Computed values

Cs2Zn3GeP4 (space group C222) was studied in r²SCAN+rVV10 shifted to the HSE06 gap, where its calculated absorption onset relative to the band gap equals 0.97 eV, its absorption threshold for vertical transitions at α = 10 μm⁻¹ equals 2.98 eV, its direct absorption coefficient at 589 nm equals 3.1 per μm and its ideal PCE at 0.5 μm absorber thickness (direct transitions only) equals 13.6 %. Within r²SCAN+rVV10 shifted to the HSE06 gap, CuCeK2Cl8 (space group P-1, #2) is found to have a calculated absorption onset relative to the band gap of 0.13 eV, an absorption threshold for vertical transitions at α = 10 μm⁻¹ of 2.69 eV, a direct absorption coefficient at 589 nm of 0.00 per μm and an ideal PCE at 0.5 μm absorber thickness (direct transitions only) of 10.3 %.